Simulation summary

r2SCAN gives an In atom (with a share of the trapped electrons; neighbours O at 2.21, 2.31 and 2.37 Å; nearest metal In at 3.52 Å; 2.91 Å from the defect) at interstitial H (charge -1; as a hydroxyl; nearest metals Ga at 2.4 Å, Zn at 2.7 Å, In at 2.7 Å, In at 2.9 Å and Ga at 2.9 Å) in InGaZnO4 (amorphous, low density, 4.75 g/cm³) (remark: such values missed their lab check, which had only other elements; a learned potential made the glass; it may ionize in a larger cell; metals trap two of the electrons, and in HSE06 such forms are almost never as stable as charge +1; the sign means little, as η is near 1) a quadrupole coupling C_Q of ¹¹⁵In of 188 MHz and a field-gradient asymmetry η of 0.99.